Cu16WMo7O32 (I222) | r2SCANh | energy of formation -1.4 eV/atom
tetragonal cerium(IV) germanate (I4$_1$/a, No. 88) | hybrid DFT (HSE06) | net moment 0.0 μB/atom
ThCr2Si2-type YIr$_2$Si$_2$ | r2SCAN, from the Fermi surface | mean plasma frequency 4.46 eV
orthorhombic TiPdCu$_2$ (Pmmn, No. 59), (021) face | DFT (r2SCAN) | adsorption energy of H by r2SCAN -0.53 eV | adsorption energy of N by r2SCAN -0.97 eV | adsorption energy of H less that of N by r2SCAN 0.443 eV
trigonal CuScS$_2$ (P3m1, No. 156) | DFT (r2SCAN) | density 3.96 g/cm³ | energy above competing phases -30 meV/atom | cohesive energy 4.95 eV/atom
CoBeSi2P4 (I-4) | DFT (r2SCAN) | density 2.96 g/cm³ | cohesive energy 4.24 eV/atom
phenacite-type germanium nitride, (11$\bar{2}$0) face | DFT (r2SCAN) | surface energy 1.6 J/m2
monoclinic Mg$_{15}$PbSn$_{16}$As$_{16}$P$_{16}$ (C2, No. 5) | HSEsol | energy of formation -0.3 eV/atom
Sr23PtNb4O32 (Pm) | DFT (r2SCAN) | volume 17 Å³/atom
orthorhombic MgOsO$_4$ (Cmmm, No. 65) | r2SCAN+rVV10 | net moment 0.0 μB/atom
monoclinic RuSi$_{31}$ (Cm, No. 8) | DFT (r2SCAN) | volume 20 Å³/atom
triclinic BiMg$_3$V$_{16}$O$_{36}$ (P1, No. 1) | r2SCAN+U (remark: the magnetic order is undecided) | net moment 0.2 μB/atom
tetragonal ordered Ge$_{0.5}$Si$_{0.5}$S$_2$ (I$\bar{4}$, No. 82), V$_\text{S}^{0}$, S-rich | DFT (r2SCAN) | defect formation energy 2.0 eV
orthorhombic ordered W$_{0.5}$Mo$_{0.5}$ (Cmmm, No. 65) | DFT (r2SCAN) | energy of formation 0.0 eV/atom
monoclinic Lu$_2$MnTiO$_6$ (P2$_1$/c, No. 14) | HSE06 (on a learned potential's structures, which DFT didn't relax again where its forces were small, with any size correction from that potential's own relaxations, and in HSE06's lattice) (remark: here with no correction for the supercell's size) | migration barrier for O by vacancies in all three directions, by HSE06 1.05 eV
tetragonal LiGaSnSe$_4$ (I$\bar{4}$, No. 82) | DFT (r2SCAN) | electronic permittivity by r2SCAN 6.17